Computed values

* amorphous Al2O3 with 7.2 OH per nm², MoO2Cl2 adsorbed on a full inhibitor layer of tris(dimethylamino)(methyl)silane (bound by SiMe(NMe2)3 + H* → SiC5H15N2* + C2H7N; 1.8 per nm²), 1.11 nm² cell: HSE06-D3(BJ)//r2SCAN+rVV10 (remark: not checked against measurements; one patch of a glass that a learned potential made; the slab has a lower form) molecular adsorption energy (negative if bound) -1.27 eV